Computed values

Crystal, Space group, System, Theory, Remark, Result
AgCdBi, C2/m, -, MACE-MPA-0 (machine-learned potential), doubtful: it relaxed to a cell whose proportions differ from the given one's by over 8%, ΔHf 0.05 eV atom⁻¹
BaPdNiAl, R3m, -, PBEsol, -, softest optical mode frequency at q = 0 (negative if unstable) 58.96 1/cm; 300 K lattice-scattering resistivity in the basal plane 17.86 μΩ cm; phonon contribution to the c-axis resistivity at 300 K 69.01 μΩ cm; total EPC strength λ 0.390; electron mean free path at 300 K 6.381 nm
dizirconium carbide (Zr₂C), P4₂/mnm, -, r2SCAN, -, (ρλ)_c 11.38 10⁻¹⁶ Ω m²
CaMgInZn₂, F222, -, HSE06, -, "electronic density of states near the Fermi level (within about 0.4 eV) 0.408 states/eV per atom; highest zone-center phonon frequency of the computed cell 243.7 1/cm; energy of mixing ΔE_mix (reference states: CaMg₂Zn₂ and CaIn₂Zn₂, both in space group I4/mmm) -35.76 meV/atom"
ZnSnSeO6, P312, -, SevenNet-l3i5 (machine-learned potential), -, bulk modulus K 122 GPa
ScTaO4, Cmc21, -, r2SCAN, -, softest optical mode frequency at q = 0 (negative if unstable) 48.15 1/cm; mean clamped-ion dielectric constant 4.544; mean long-wavelength refractive index 2.132
BeZnS₂, Pmn2₁, -, r2SCAN, -, softest optical mode frequency at q = 0 (negative if unstable) 89.43 1/cm; mean κ_lat (T = 300 K) 20.17 W m-1 K-1; isotropic average of the lattice thermal conductivity tensor at 300 K in the absence of isotopic disorder 21.14 W m-1 K-1
Sr₂RuTlO₆, Fm-3m, -, HSE12s, not the ground state, direction-averaged hole mass mh (harmonic mean) 1.891 m_0; max. atomic spin moment ms 1.933 μ_B
ZnHg₅Se₂Te₄, Cm, P = 2 GPa, PET-OMat-S+D3(BJ) (machine-learned potential), -, atomic volume 30.6 Å3/atom
Cu₄SSeTe₂, P3m1, "+3% (10-10) biaxial strain, out-of-plane dimension fixed", MACE-MPA-0 (machine-learned potential), -, softest optical mode frequency at q = 0 (negative if unstable) 34.56 1/cm
Fr₂NaGaCl₅F, I4mm, +1.8% [110]/[001] shear strain, r2SCAN, -, calculated band gap Eg 3.64 eV
Al₄NP₂As, Pmm2, "ε_[001] = +0.5%, uniaxial", HISS+SOC, -, "calculated direct gap Eg,dir 1.833 eV"
Ag3P, Pmmn, -, HSE06, -, electronic density of states near the Fermi level (within about 0.2 eV) 0.108 states/eV per atom
La₃YIn₄S₁₂, Pm, -, PBEsol, -, bulk modulus K 71 GPa
TaNb₂, Cmcm, -, PBEsol, -, softest optical mode frequency at q = 0 (negative if unstable) 96.77 1/cm
Ga₂Al₄P₃Sb₃, P3m1, -, r2SCAN, -, ρ 3.949 g cm⁻³; average nearest-neighbour interatomic distance 2.465 angstrom; cell parameter a 4.102 angstrom; unit-cell edge length c 20.36 angstrom; avg. NN distance at the Sb site (4 neighbors) 2.603 angstrom
Pt₂Se₃Te, P3m1, "ε_[1-100] = +1%, uniaxial", r2SCAN+D3(BJ), -, ⟨ε⊥⟩ -0.473 %
CdAl₄P₄Se, R3m, -, MACE-MPA-0 (machine-learned potential), -, second-order elastic constant C44 27.76 GPa; VRH Poisson's ratio 0.317; polycrystalline P-wave velocity 6.357 km s⁻¹; polycrystalline transverse sound velocity 3.290 km s⁻¹; θD from the mean sound velocity 390.6 K
MgAgInGa, Cm, -, MACE-MPA-0 (machine-learned potential), -, second-order elastic constant C44 13.80 GPa; VRH Poisson's ratio 0.391; polycrystalline P-wave velocity 3.158 km s⁻¹; polycrystalline transverse sound velocity 1.337 km s⁻¹; θD from the mean sound velocity 161.1 K
Ta₄Au, I4/m, -, HSE06, -, ΔHf -0.04 eV atom⁻¹
Pt3Al, P-6m2, on the lattice of Au3Al, SCAN, -, electronic density of states near the Fermi level (within about 0.2 eV) 0.696 states/eV per atom
BaAuSi2Ge, I4mm, -, PBEsol, -, calculated band gap Eg 0.00 eV
InScY₄Sb₆, Cm, -, MACE-MPA-0 (machine-learned potential), without LO-TO splitting, highest-frequency Γ mode without LO–TO splitting 187 1/cm
Ti₄C₂AsP, P-6m2, -, SCAN, -, ΔHf -1.09 eV atom⁻¹